With PBE+D2, we obtain for As1 In2 P1 (space group P-4m2, tetragonal) (remark: doubtful: it includes the strain energy of another functional's geometry) a ΔEf of 0.02 eV atom⁻¹.

Calculations on Hf1 Zr1 (space group R-3m, rhombohedral) with DFT (PBEsol) yield a longitudinal sound velocity vl (polycrystalline) of 3.866 km/s, a shear sound speed (polycrystalline) of 1.921 km/s and a Debye temperature (elastic) of 229.7 K.

With BLYP, we obtain for L12 Pd3Fe (space group Pm-3m) a mean atomic volume of 15.6 Å^3/atom.

With DFT (r2SCAN), we obtain for KCoF3 (potassium trifluorocobaltate(II)) (space group P4/mmm, tetragonal) (pressure: 1.5 GPa) a magnetic moment per atom of 0.00 μB per atom.